Calculated properties

1. amorphous-phase InGaZnO4, Zn atom (bonded to 4 O; to 5 O without the defect; 3.73 Å from the defect) at interstitial H (charge -1; as H on metal; nearest metals Zn at 1.7 Å, In at 1.8 Å, Zn at 2.8 Å, In at 2.8 Å and Ga at 2.9 Å): r²SCAN (remark: not checked against measurements; a learned potential made the glass; usually not the lowest form at this charge; without the cell's charged background, about 0.2 eV higher per unit of positive charge; with the core hole its sign may differ) initial-state Zn 1s core-level binding energy shift relative to the Zn average in the defect-free film 0.02 eV, Zn 1s binding energy shift in the initial-state approximation, relative to the same atom without the defect -0.01 eV